First-principles data

compound	system	theory	remark	Bader charge of O (ground state) [e]	Bader charge of O (with the core hole, counting its charge) [e]
(101)-oriented α-cristobalite SiO2 with a single-silanol surface concentration of 4.9 × 10¹⁴ cm⁻²	surface O atom (bonded to H and Si, and to Hf of the adsorbate; donating an H bond to O; level with the adsorbate-free surface's top heavy atom) beside the adsorbed product of the step O-HfBr3* + H2S → O-HfBr2(SH)* + HBr (earlier: HfBr4 binds at O-H and loses Br as HBr), areal coverage of 0.61 per square nanometer	r2SCAN on r2SCAN+rVV10 geometries	the product may have lower forms	-1.49	-0.94